Computed values

B-O cleavage by aqueous H$_2$F$_3$⁻ etchant in a BF$_2$-OSi(OH)$_3$ cluster model of BSG (borosilicate glass), 1 M etchant, 3 more waters treated explicitly, associative channel / PBE0-D3(BJ)/SMD//B3LYP-D4 (remark: this method missed its lab check; no saddle was found, so a constrained structure stands in for it) / Gibbs free energy of the first transition state (B-O bond formation and 2 H transfers) relative to the separated reactants at 25 °C 10.7 kJ mol⁻¹
aqueous-phase reaction of F⁻ with SiF$_3$-SiH$_2$F (Si cluster model) that breaks the Si-Si bond, 1 M etchant, 3 more waters treated explicitly, associative channel / LC-ωPBE-D3(BJ)/SMD//B3LYP-D4 (remark: this method missed its lab check; no saddle was found, so a constrained structure stands in for it) / first transition-state free energy referenced to the reactants at infinite separation (silicon–fluorine bond formation, 25 °C) 35.9 kJ mol⁻¹ / TS3 Gibbs energy relative to the reactant asymptote, Si-Si bond rupture, 25 °C 63.4 kJ mol⁻¹
cleavage of the Si–H bond in the silicon cluster model Si(SiH$_3$)$_3$–H by HF in aqueous solution, 1 M etchant, 2 more waters treated explicitly, associative channel / ωB97M-V/C-PCM//B3LYP-D4 (remark: this method missed its lab check; in ωB97M-V/SMD it lies below a neighboring minimum, so is no barrier from that side) / Gibbs free energy of the first transition state (Si-F bond formation and 2 H transfers) relative to the separated reactants at 25 °C 138.2 kJ mol⁻¹
aqueous oxidation of the Si-Si bond of SiH(SiH$_3$)F-SiH$_3$ (a silicon cluster model) by H$_2$O$_2$ with F⁻, microsolvated by 3 additional waters, 1 M etchant with its components preassociated, oxidation via a stepwise route / ωB97M-V/C-PCM//B3LYP-D4 (remark: this method missed its lab check; no saddle was found, so a constrained structure stands in for it) / Gibbs free energy of the first transition state (Si-O bond formation and H transfer) relative to the separated reactants at 25 °C 36.7 kJ mol⁻¹
the aqueous cleavage of the Si-F bond of Si(SiH3)3-F (a cluster model of silicon after a halogen's etch) by acid hydrolysis with H3O⁺, 4 further explicit waters, etchant at 1 mol/L, associative path / ωB97M-V/SMD//B3LYP-D4 (remark: this method missed its lab check; no saddle was found, so a constrained structure stands in for it; probably too high, as the hydronium must stay beside the bond) / first transition-state free energy referenced to the reactants at infinite separation (silicon–oxygen bond formation, 25 °C) 69.4 kJ mol⁻¹
aqueous-phase reaction of F⁻ with SiH(SiH$_3$)$_2$-SiH$_3$ (Si cluster model) that breaks the Si-Si bond, 1 M etchant, 3 more waters treated explicitly, associative channel / r2SCAN-D4/SMD//B3LYP-D4 (remark: this method missed its lab check; no saddle was found, so a constrained structure stands in for it; in ωB97M-V/SMD it lies below a neighboring minimum, so is no barrier from that side) / first transition-state free energy referenced to the reactants at infinite separation (silicon–fluorine bond formation, 25 °C) 59.5 kJ mol⁻¹ / ΔG(TS2, Si–Si cleavage) vs. separated reactants at 25 °C 112.8 kJ mol⁻¹
aqueous reaction of H$_3$PO$_4$ with Si(NH$_2$)$_2$(OH)–NHSiH$_3$ (a molecular model of silicon nitride) to cleave the Si–N linkage, 1 M etchant, 4 more waters treated explicitly, associative channel / ωB97M-V/C-PCM//B3LYP-D4 (remark: this method missed its lab check; the vibrations don't confirm a saddle) / first transition-state free energy referenced to the reactants at infinite separation (silicon–oxygen bond formation, 25 °C) 6.0 kJ mol⁻¹
oxidative attack of Cl$_2$ on the Ga–P bond of the Ga(OH)$_2$(H$_2$O)–PH$_2$ cluster model of GaP in water, stepwise oxidation mechanism, 3 additional explicit waters, etchant concentration 1 mol/L / ωB97M-V/SMD//B3LYP-D4 (remark: this method missed its lab check; no saddle was found, so a constrained structure stands in for it; includes the metal's uptake of water; the metal may hold too few waters) / Gibbs energy of TS-1 relative to the free reactants, P-Cl forms and Cl-Cl breaks, at 25 °C 0.5 kJ mol⁻¹
acid hydrolysis of the Si–Si bond in the silicon cluster model Si(SiH$_3$)$_2$F-SiH$_3$ by H$_3$O⁺ in aqueous solution, 1 M etchant, 3 more waters treated explicitly, associative channel / PBE0-D3(BJ)/SMD//B3LYP-D4 (remark: this method missed its lab check; no saddle was found, so a constrained structure stands in for it; probably too high, as the hydronium must stay beside the bond) / first transition-state free energy referenced to the reactants at infinite separation (silicon–oxygen bond formation, 25 °C) 114.3 kJ mol⁻¹
Ga–O bond cleavage in Ga(OH)$_2$(H$_2$O)-OGa(OH)$_2$(H$_2$O) (a cluster model of Ga$_2$O$_3$) by F⁻ in aqueous solution, microsolvated by 3 extra waters, 1 mol/L etchant, metal binds the entering ligand first / ωB97M-V/SMD//B3LYP-D4 (remark: this method missed its lab check; includes the metal's uptake of water; the metal may hold too few waters; forms with a further bridge, which can be much lower, were left out) / first transition-state free energy referenced to the reactants at infinite separation (gallium–fluorine bond formation, 25 °C) 19.6 kJ mol⁻¹
wet-etch step in which HCl(aq) cleaves the Ga-O bond of Ga(OH)$_2$(H$_2$O)-OZn(OH)(H$_2$O)$_2$ (a cluster standing in for IGZO, ITO or another oxide of In, Ga, Zn or Sn), reactants plus 3 explicit H2O, preformed etchant complex conc. 1 M, incoming group attaches to the metal first / PBE0-D3(BJ)/SMD//B3LYP-D4 (remark: this method missed its lab check; includes the metal's uptake of water; the metal may hold too few waters; forms with a further bridge, which can be much lower, were left out) / first transition-state free energy referenced to the reactants at infinite separation (gallium–chlorine bond formation, 25 °C) -31.4 kJ mol⁻¹ / Gibbs free energy of the intermediate (bond intact, new non-water ligand on the metal) relative to the separated reactants at 25 °C -40.8 kJ mol⁻¹ / ΔG of the product complex vs. separated reactants (25 °C) -39.9 kJ mol⁻¹
aqueous cleavage of the Ge-Ge bond of Ge(OGeH3)2(GeH3)-GeH3 (a cluster model of germanium under its native oxide) by F⁻, 3 extra explicit H2O, [etchant] = 1 M, direct route, no adduct / r2SCAN-D4/SMD//B3LYP-D4 (remark: this method missed its lab check; no saddle was found, so a constrained structure stands in for it) / free energy of TS1 (forming Ge-F, breaking Ge-Ge) relative to isolated reactants at 25 °C 110.2 kJ mol⁻¹